DFT results

Within DD-RSH-CAM, a hydrogen interstitial defect in Zn3MgSe4 (P-43m, #215) (atomically ordered alloy) (remark: a lower state may be missing; this method missed its lab check) is found to have a highest stable charge of 1 e and a lowest stable charge of -1 e. Within DD-RSH-CAM, a fluorine interstitial defect in ZrHfO4 (P-1, #2) (atomically ordered alloy) (remark: a lower state may be missing; the guest may have taken a host atom's site; this method missed its lab check) is found to have a highest stable charge of 3 e.